Calculated properties

- K2Li2ThO4 (space group C2/m): HSE06 hybrid DFT calculated smallest direct gap 4.450 eV, shear modulus (Hill average) 24.44 GPa, Young's modulus (Hill average) 63.34 GPa, Poisson's ratio (Hill average) 0.296, longitudinal speed of sound in a polycrystal 4.354 km/s, transverse speed of sound in a polycrystal 2.345 km/s
- Fr2AsOCl4F (space group I4mm), -2.4% uniaxial strain along [001]: HSE06 hybrid DFT calculated smallest direct gap 3.571 eV
- InGa3P3Sb (space group R3m): HISS calculated smallest direct gap 0.729 eV, hole mass (harmonic mean over directions) 0.198 m_e
- ordered Mg0.25Cd0.5Hg0.25S (space group Pm), +1.2% uniaxial strain along [001]: DD-RSH-CAM calculated smallest direct gap 2.659 eV